DFT-PBEsol predicts that rhombohedral PbSi3 in #160 has a DOS near EF (about ±0.2 eV) of 0.119 states/eV per atom.

WC gives cubic RuTi2 in #225 a DOS near EF (about ±0.2 eV) of 1.488 states/eV per atom.

RPBE predicts that trigonal TaNbC in #156 ((10-10) plane strained biaxially by +4.5%) (remark: doubtful: the k-mesh, or the interpolation on it, may be too coarse) has a DOS near EF (about ±0.2 eV) of 0.325 states/eV per atom.

revPBE gives rutile NbO2 in P42/mnm a DOS near EF (about ±0.2 eV) of 0.540 states/eV per atom.

DFT-PBE gives PbFe2SnO6 in P4/mmm a DOS near EF (about ±0.2 eV) of 0.386 states/eV per atom and a max. atomic spin moment ms of 2.711 μB.

DFT-PBEsol gives tetragonal Hf2TiCN2 in #107 ((001) plane strained biaxially by +1%) a DOS near EF (about ±0.2 eV) of 0.328 states/eV per atom, a ΔE vs. the undeformed cell of 4.350 meV per atom and a mean in-plane stress (negative in compression) of 6.207 GPa.

DFT-PBE predicts that trigonal MnHgSSe in #156 (remark: doubtful) has a DOS near EF (about ±0.2 eV) of 0.065 states/eV per atom and a spin polarisation in the vicinity of the Fermi level of 23.88 %.

DFT (LDA) gives a 2D sheet of HfVS4 a DOS near EF (about ±0.2 eV) of 0.530 states/eV per atom, a spin polarisation in the vicinity of the Fermi level of 86.10 % and a max. atomic spin moment ms of 0.975 μB.

DFT-PBEsol gives IrNiCu in P3m1 a DOS near EF (about ±0.2 eV) of 1.236 states/eV per atom, a mean carrier speed at the Fermi energy of 2.692 10⁵ m/s, a spin polarisation in the vicinity of the Fermi level of -14.52 % and a max. atomic spin moment ms of 0.447 μB.

PW91 gives zinc-blende SnGe (remark: doubtful) a DOS near EF (about ±0.2 eV) of 0.057 states/eV per atom.

DFT-PBE gives tetragonal LaAgAl3 in #107 a DOS near EF (about ±0.2 eV) of 0.280 states/eV per atom.

In the lab, unstrained CoNi3 (Fm-3m) shows an ordered moment of 1.9 μB (for Co, neutron diffraction). WC predicts that rhombohedral CoNi3 in #166 (-1% [0001] uniaxial strain) has a DOS near EF (about ±0.2 eV) of 1.218 states/eV per atom, a mean carrier speed at the Fermi energy of 2.951 10⁵ m/s, a spin polarisation in the vicinity of the Fermi level of -72.94 % and a max. atomic spin moment ms of 1.668 μB.

WC predicts that orthorhombic Ru3Ir in #25 (+1.5% biaxial (010) strain at constant perpendicular cell length) has a DOS near EF (about ±0.2 eV) of 0.851 states/eV per atom and a mean carrier speed at the Fermi energy of 5.562 10⁵ m/s.

MS2 gives tetragonal Sr2TiRuO6 in #123 a DOS near EF (about ±0.2 eV) of 0.382 states/eV per atom.

DFT-PBE gives monoclinic Hf2Ti3N5 in #12 (+1.5% [001] uniaxial strain) a DOS near EF (about ±0.2 eV) of 0.404 states/eV per atom, a ΔE vs. the undeformed cell of 2.507 meV per atom and a uniaxial normal stress (compression negative) of 5.156 GPa.

rVV10 predicts that Hf3TiN4 in Imm2 has a DOS near EF (about ±0.2 eV) of 0.278 states/eV per atom.

DFT-PBE gives cubic Cd3SiO in #221 (remark: doubtful) a DOS near EF (about ±0.2 eV) of 0.411 states/eV per atom.

revPBE predicts that cubic PbRuO3 in #221 has a DOS near EF (about ±0.2 eV) of 0.428 states/eV per atom, a spin polarisation in the vicinity of the Fermi level of -15.74 % and a max. atomic spin moment ms of 1.143 μB.

DFT-PBE predicts that rhombohedral TiFe3O6 in #146 (+2% biaxial (0001) strain at constant perpendicular cell length) has a DOS near EF (about ±0.2 eV) of 0.642 states/eV per atom, a spin polarisation in the vicinity of the Fermi level of -49.69 %, a max. atomic spin moment ms of 3.668 μB, a ΔE vs. the undeformed cell of 9.556 meV per atom and a mean in-plane stress (negative in compression) of 7.990 GPa.

DFT-PBE gives a sheet of MoReS2Te2 (-2.4% uniaxial strain along a shortest lattice vector) a DOS near EF (about ±0.2 eV) of 0.421 states/eV per atom.

DFT-PBEsol gives Ta2WSi6 in C222 a DOS near EF (about ±0.2 eV) of 0.289 states/eV per atom.

DFT-PBEsol predicts that InGaNAs in R3m has a DOS near EF (about ±0.2 eV) of 0.284 states/eV per atom.

DFT (LDA) gives a 2D sheet of PbGeS2Se2 (ε_biax = +1.6% in plane) a DOS near EF (about ±0.2 eV) of 0.288 states/eV per atom, a ΔE vs. the undeformed cell of 5.541 meV per atom and a mean in-plane 2D stress (positive = tensile) of 1.417 N/m.

rVV10 predicts that trigonal Ge2V2Te5 in #164 ((0001) plane strained biaxially by -1%) has a DOS near EF (about ±0.2 eV) of 0.857 states/eV per atom, a spin polarisation in the vicinity of the Fermi level of 95.16 %, a max. atomic spin moment ms of 2.015 μB, a ΔE vs. the undeformed cell of 1.427 meV per atom and a mean in-plane stress (negative in compression) of -0.687 GPa.